* Mg2Al2Se5 (No. 5): r2SCAN+rVV10 magnetic moment per atom 0.00 μ_B/atom
* ZnSbO3F (Pca21): r2SCAN+rVV10 magnetic moment per atom 0.00 μ_B/atom
* Nb3Si2Se4S2F6 (P3): optB86b-vdW magnetic moment per atom 0.00 μ_B/atom
* Bi3In2Ga3O12 (No. 230): r2SCAN meta-GGA magnetic moment per atom 0.00 μ_B/atom
* ZrNi5 (No. 191): r2SCAN meta-GGA magnetic moment per atom 0.26 μ_B/atom
* NaBrF4 (I-4): r2SCAN meta-GGA magnetic moment per atom 0.00 μ_B/atom
* Ta4VSi3 (No. 140): DFT (PBEsol) magnetic moment per atom 0.00 μ_B/atom
* Cs2ZnHf5N8 (No. 10): r2SCAN meta-GGA magnetic moment per atom 0.00 μ_B/atom
* Ag6Re2O8TeS (No. 4): r2SCAN meta-GGA magnetic moment per atom 0.00 μ_B/atom
* barium nitridoborate (No. 19): r2SCAN meta-GGA magnetic moment per atom 0.00 μ_B/atom
* Sr7CuPd8F48 (P-1): r2SCAN meta-GGA (remark: the magnetic order is undecided) magnetic moment per atom 0.02 μ_B/atom
* MgRh2Pb (No. 51): r2SCAN meta-GGA magnetic moment per atom 0.00 μ_B/atom
* NiSc2TiO6 (No. 146): r2SCAN+U (remark: the magnetic order is undecided) magnetic moment per atom 0.20 μ_B/atom
* Ru2PtGa4 (No. 38): r2SCAN meta-GGA (remark: the magnetic order is undecided) magnetic moment per atom 0.03 μ_B/atom
* Mn4FeB5 (No. 62): r2SCAN meta-GGA magnetic moment per atom 1.02 μ_B/atom
* Sr4SnTeSe (I212121): r2SCAN+rVV10 magnetic moment per atom 0.00 μ_B/atom